Simulation summary

formula, space group, system, functional, remark, result, experimental value
Ti4RuAlN2, P-6m2, "(11-20) facet, d_slab = 7.3 Å", PET-OMAD-S (machine-learned potential), -, surface energy 2.49 J/m², -
MgIrGe, P4/nmm, -, HSE06, -, density of states N(E) averaged over approximately E_F ± 0.4 eV 0.318 states/eV per atom, -
Hf2Ti4In3, C2/m, "(100) facet, d_slab = 13.8 Å", r2SCAN, -, mean NN distance 2.882 Å; distance between the top and bottom atomic planes of the slab 12.34 Å; shortest interatomic distance 2.788 Å, -
Ta6W2SeSTe14, Pm, -, PET-MAD-S 1.6 (machine-learned potential), doubtful: it includes the strain energy of another functional's geometry, energy relative to the composition-weighted average of Ta3WSeTe7 and Ta3WSTe7 in their R3m forms -0.028 meV/atom, -
GaAlAsSb, Pmc2_1, -, PBEsol, -, frequency of the lowest Γ-point optical mode (negative values denote imaginary frequencies) 45.81 1/cm, -
potassium hexabromoosmate, C2/m, -, HSE12, -, magnetization M 0.22 Bohr magnetons per atom, -
HfRh2Zn, P4/mmm, "neutral Zn vacancy, 32-atom cell, from the pure elements", PET-OMAD-S (machine-learned potential), -, E_f 2.30 eV, -
Fr2ZnCdAs2, Amm2, -, PBEsol, -, atomic volume 33.0 A^3/atom, -
ZnRhF6, R-3, "Bi dopant on a Rh site, 1 of 4 replaced", HSE06, -, calculated E_gap (HOMO-LUMO) 0.214 eV; total magnetic moment per cell 4 Bohr magnetons; largest single-site spin moment (m_max) 0.696 Bohr magnetons, -
Hf4Zr3Ti, Pmn21, "W substituting for Zr (site 1 of 2), 1 in 12", HSE12, -, density of states N(E) averaged over approximately E_F ± 0.4 eV 0.578 states/eV per atom, -
Li2MgBr4, Cmmm, "Bi substituting for Mg, 1 in 8", HSE06, -, a-axis lattice constant 7.848 Å; unit cell dimension b 11.03 Å; lattice constant c 3.963 Å; mean dopant–neighbour distance over the 6 closest atoms 2.997 Å; volume change per atom 2.733 %, -
InCrS3, -, 2D form, HSEsol, -, ionization potential 6.91 eV, -
Zr2TiNbN4, P-6m2, "(11-20) facet, d_slab = 4.6 Å", r2SCAN, -, density of states N(E) averaged over approximately E_F ± 0.2 eV 0.717 states/eV per atom, -
Cd4Hg3ZnS8, Pm, -, r2SCAN, -, formation enthalpy -0.61 eV per atom, -
Ca2AsI, R-3m, "(11-20) facet, d_slab = 6.5 Å", HSE06, -, mean NN distance 2.944 Å; distance between the top and bottom atomic planes of the slab 4.414 Å; shortest interatomic distance 2.763 Å, -
Ba2SrReO6, C2/m, "(010) surface, 6.0 Å film", HSE06, "doubtful: the average over energy may be far from the value at the Fermi level itself, and can even change the other way", density of states N(E) averaged over approximately E_F ± 0.2 eV 0.493 states/eV per atom, -
Sr4Cu4SOSe2F4, I4mm, -, AM05, -, conduction-band effective mass 0.30 m_0, -
IrIn2, I4/mcm, -, LDA, doubtful: it includes the strain energy of another functional's geometry, formation enthalpy -0.13 eV per atom, -
Rb2KNbO4, I-42m, "Ca dopant on a K site, 1 of 4 replaced", r2SCAN+rVV10, -, ΔE_sub -0.01 eV, -
MgYPd, -, "thin (001)-oriented layer, thickness ≈ 13 Å, indices referred to the ordered cell, Lu substituted for the outermost Y", HSE06, -, workfunction 3.20 eV, -
SrLaCuSe3, P2_1/m, "(010) facet, d_slab = 8.2 Å", HSE06, -, calculated minimum direct band gap 2.521 eV, -
MgCdS2, P-4m2, "neutral S vacancy, 32 atoms/cell", RS-DDH, -, calculated largest eigenvalue gap in the neighborhood of the Fermi level 3.357 eV; calculated E_gap (HOMO-LUMO) 3.357 eV, -
bridgmanite (magnesium metasilicate), Pnma, "W dopant on a Mg site, 1 of 8 replaced", HSE06, -, ΔE_sub 8.04 eV, -
VNi2Si3, R3m, -, rev-vdW-DF2, -, density of states N(E) averaged over approximately E_F ± 0.4 eV 0.529 states/eV per atom, -
NbWMo3, I4mm, "(100) facet, d_slab = 7.9 Å", PBEsol, -, surface energy 3.70 J/m², -
WRh2, I4_1/amd, "(001) facet, d_slab = 22.9 Å", HSE06, -, workfunction 4.99 eV, -
C15 TaV2, -, "Au dopant on a vanadium site, 1 of 16 replaced", LDA, -, density of states N(E) averaged over approximately E_F ± 0.4 eV 0.829 states/eV per atom, -
InSbSe3, Cmc2_1, "2D form, 2-layer-thick film", SCAN, -, conduction-band effective mass 0.32 m_0, -
RbTlIn2I4, P2/m, "Hg dopant on a Tl site, 1 of 4 replaced", PBEsol, -, ΔE_sub 1.34 eV, -
In3GaP4, I2_12_12_1, "neutral P vacancy (next to 2 Ga and 2 In), vs. pure elements, 32 atoms/cell", PBEsol, -, E_f 2.58 eV, -
calcium peroxide, Pna2_1, -, SCAN, doubtful: it includes the strain energy of another functional's geometry, formation enthalpy -2.24 eV per atom, CaO2 (I4/mmm): formation enthalpy = -661 kJ/mol (298 K)
AgHgSI, P2_12_12_1, "(010) facet, d_slab = 7.6 Å", HSE06, -, calculated band gap 2.86 eV, -